Calculated properties

crystal; symmetry; case; theory; remark; surface energy σ [J m-2]; experimental value
GeSiN2O(001) slab; P21; 4.8 Å film; r²SCAN+D3(BJ)-ATM; -; 1.76; -
ZnHgSTe; R3m; (11-20) surface, 8.6 Å film; Stillinger-Weber (force field); -; 0.68; -
delafossite CuInO2(10-10) slab; R-3m; 4.8 Å film; PET-OMat-S+D3(BJ) (machine-learned potential); -; 1.55; -
CdZnTe2(11-20) slab; P3m1; 9.0 Å film; PBE+D4; -; 0.32; -
Ag; R-3m; (11-20) surface, 4.3 Å film; MACE-MPA-0 (machine-learned potential); -; 0.85; Ag (Fm-3m): mean surface energy 1.14 J/m² (crystal-vapour)
InAlGa2S6; Cm; (010) surface, 7.4 Å film; PET-OMAD-S (machine-learned potential); -; 0.52; -
AlGa2N3(10-10) slab; P-3m1; 7.7 Å film; WC; doubtful: it includes the strain energy of another functional's geometry; 2.96; -
ferroelectric orthorhombic HfO2(100) slab; -; 7.9 Å film; PET-MAD-S 1.6 (machine-learned potential); -; 1.49; -
TaMoN2(10-10) slab; P-3m1; 9.9 Å film; DFT-PBEsol; doubtful: it includes the strain energy of another functional's geometry; 2.32; -
ScHf4N5(001) slab; I4/m; 9.0 Å film; DFT-PBE; -; 1.47; -
Co2Pd(001) slab; Immm; 4.0 Å film; DFT-PBEsol; -; 2.78; -
rhombohedral LiNbO3(11-20) slab; R3c; 7.7 Å film; DFT-PBE; doubtful: it includes the strain energy of another functional's geometry; 1.12; -
tetragonal rutile SnO2(001) slab; -; 8.0 Å film; WC; -; 2.04; -
tetragonal WSi2; I4/mmm; (110) surface, 11.3 Å film; PET-OMat-S (machine-learned potential); -; 2.04; -
Pb2SSe; R-3m; (11-20) surface, 6.4 Å film; SevenNet-0 (machine-learned potential); -; 0.45; -
B1 TaC(001) slab; -; 4.5 Å film; DFT-PBE; -; 1.74; TaC (phase not stated): mean surface energy 1.29 J/m² (1373 K)